First-principles data

formula	space group	method	remark	electron effective mass [m_e]
BiGaO3	Pnma	LDA	doubtful	0.64
ZnCdHgS3	Cc	r2SCAN+D3(BJ)-ATM+SOC	-	0.14